At the GGA-PBEsol level, orthorhombic Fe-Ru compound Fe3Ru (Imm2) shows an avg. distance from Fe to its 12 NNs of 2.480 Å.